Simulation summary

PBEsol run on Pb3SnS2Se2 (Cmmm), neutral Pb vacancy (next to 2 S and 4 Se), 32-atom cell, from the pure elements finished: E_f = 1.38 eV
HSE06 run on ordered Hf0.25Zr0.75P (Pm-3m), arsenic dopant on a phosphorus site (As(P)) (next to 2 Hf and 4 Zr), 1 out of 16 finished: substitutional energy = 0.49 eV
HISS run on (11-20) Ti2InN surface (R3m), 4.6 Å thin film (remark: doubtful: it includes the strain energy of another functional's geometry) finished: surface energy γ = 1.85 J/m²
LDA run on V13W3 (Amm2) finished: electronic DOS in a window of about ±0.4 eV centered on the Fermi energy = 1.417 states/eV per atom
EAM (force field) run on ZrW4Mo5 (P4/mmm) finished: bulk modulus B_0 = 227 GPa
r²SCAN+SOC run on LaGa2Si2 (P-3m1), antimony dopant on a silicon site (Sb(Si)), 1 out of 18 finished: substitutional energy = -0.18 eV
optB86b-vdW run on Rh7Co2 (P-31m), (0001) surface, 12.8 Å film (remark: not the ground state; doubtful: it includes the strain energy of another functional's geometry) finished: surface energy γ = 2.25 J/m²
r2SCAN run on SrAg2InGa (Imm2), neutral native gallium interstitial (Ga(i)), simulation box of 25 atoms finished: maximum displacement of a host atom from its unrelaxed position = 2.443 Å
PBEsol+DMFT run on Fe2P2O7 (C2/m) finished: calculated electronic band gap = 3.99 eV
mBEEF run on ordered LaPdAl0.5Ga1.5Ge (C2) finished: electronic DOS in a window of about ±0.4 eV centered on the Fermi energy = 0.267 states/eV per atom
HSE06 run on ordered BeSiAs0.5P1.5 (C2) finished: volume = 17.1 Å3/atom
PET-OMat-S (machine-learned potential) run on Hf3Ti2Pt3 (P63/mcm), neutral interstitial boron atom (B(i)), 32-atom cell, chemical potentials of the pure elements finished: E_f = -0.75 eV